{"compound": "orthorhombic silver antimony selenide (AgSbSe2)", "space_group": "Cmc21", "method": "r2SCAN+rVV10", "E_form [eV per atom]": -0.2, "experiment": "AgSbSe2 (Fm-3m): formation enthalpy -91 kJ/mol (298 K, EMF)"}
{"compound": "triclinic Na2Dy3O10B3", "space_group": "P1", "method": "DFT (PBEsol)", "E_form [eV per atom]": -2.9}
{"compound": "cubic intermetallic Dy2HgSn", "space_group": "Fm-3m", "method": "r2SCAN meta-GGA", "E_form [eV per atom]": -0.6}
{"compound": "cubic lithium tantalum carbide LiTa3C4", "space_group": "Pm-3m", "method": "r2SCAN meta-GGA", "E_form [eV per atom]": -0.3}
{"compound": "cubic intermetallic ZrCoBi", "space_group": "F-43m", "method": "r2SCAN meta-GGA", "E_form [eV per atom]": -0.4}
{"compound": "SrPt2B2C", "space_group": "I4/mmm", "method": "r2SCAN meta-GGA", "E_form [eV per atom]": -0.6}
{"compound": "rhombohedral aluminum rhodium oxide AlRhO3", "space_group": "R3c", "method": "r2SCAN meta-GGA", "E_form [eV per atom]": -2.1}
{"compound": "tetragonal potassium cadmium fluoride K2CdF4", "space_group": "I4/mmm", "method": "vdW-DF3-opt2", "E_form [eV per atom]": -2.6}
{"compound": "rhombohedral yttrium hafnium nitride YHfN2", "space_group": "R-3m", "method": "r2SCAN meta-GGA", "E_form [eV per atom]": -2.0}
{"compound": "rhombohedral CsTaB2O6", "space_group": "R-3m", "method": "HSE06 hybrid DFT", "E_form [eV per atom]": -2.7}
{"compound": "rhombohedral samarium thorium nitride SmThN2", "space_group": "R-3m", "method": "r2SCAN meta-GGA", "E_form [eV per atom]": -1.8}
{"compound": "rhombohedral Mg2PI", "space_group": "R-3m", "method": "r2SCAN meta-GGA", "E_form [eV per atom]": -0.9}
{"compound": "RbBiO3", "space_group": "Pm-3m", "method": "r2SCAN meta-GGA", "E_form [eV per atom]": -1.2}
{"compound": "rhombohedral intermetallic YAgAl2", "space_group": "R-3m", "method": "r2SCAN meta-GGA", "E_form [eV per atom]": -0.5}
{"compound": "orthorhombic intermetallic CuIn2", "space_group": "Cmce", "method": "r2SCAN meta-GGA", "E_form [eV per atom]": -0.1}
{"compound": "monoclinic IrO2F", "space_group": "C2/c", "method": "r2SCAN meta-GGA", "E_form [eV per atom]": -0.9}
{"compound": "cubic Pb3TlSe3S", "space_group": "Pm-3m", "method": "r2SCAN meta-GGA", "E_form [eV per atom]": -0.6}
{"compound": "NdNiAs", "space_group": "P63/mmc", "method": "r2SCAN meta-GGA", "E_form [eV per atom]": -1.2}
{"compound": "Li2Mg2HgCd5", "space_group": "P4mm", "method": "r2SCAN meta-GGA", "E_form [eV per atom]": -0.2}
{"compound": "orthorhombic lanthanum silicide La3Si2", "space_group": "Cmmm", "method": "r2SCAN meta-GGA", "E_form [eV per atom]": -0.6}
{"compound": "cubic tin telluride (SnTe)", "space_group": "Pm-3m", "method": "r2SCAN+rVV10", "E_form [eV per atom]": 0.0, "experiment": "SnTe (Fm-3m): formation enthalpy -60.7 kJ/mol (298 K)"}
{"compound": "CsYSe2", "space_group": "R-3m", "method": "r2SCAN+rVV10", "E_form [eV per atom]": -2.0}
{"compound": "cubic cesium vanadium sulfide Cs3VS4", "space_group": "I-43m", "method": "r2SCAN+rVV10", "E_form [eV per atom]": -1.4}
{"compound": "trigonal ruthenium iridium boride RuIr3B", "space_group": "P3m1", "method": "DFT (PBEsol)", "E_form [eV per atom]": -0.1}
{"compound": "rhombohedral radium holmium oxide Ra3Ho4O9", "space_group": "R32", "method": "r2SCAN meta-GGA", "E_form [eV per atom]": -3.5}
{"compound": "cubic indium(I) bromide (InBr)", "space_group": "Fm-3m", "method": "r2SCAN+rVV10", "E_form [eV per atom]": -0.7, "experiment": "InBr (Cmcm): formation enthalpy -175.3 kJ/mol (298 K)"}
{"compound": "hexagonal intermetallic Li2BaCu", "space_group": "P-6m2", "method": "r2SCAN meta-GGA", "E_form [eV per atom]": 0.0}
{"compound": "Tl2ThCl6", "space_group": "P-3m1", "method": "r2SCAN+rVV10", "E_form [eV per atom]": -2.0}
{"compound": "KI5O12", "space_group": "C2", "method": "r2SCAN meta-GGA", "E_form [eV per atom]": -0.4}
{"compound": "BaTl3Ge", "space_group": "I4mm", "method": "DFT (PBEsol)", "E_form [eV per atom]": -0.2}
{"compound": "trigonal Lu2NH2", "space_group": "P-3m1", "method": "r2SCAN meta-GGA", "E_form [eV per atom]": -1.3}
{"compound": "orthorhombic SrGe2Br6", "space_group": "P212121", "method": "r2SCAN+rVV10", "E_form [eV per atom]": -1.1}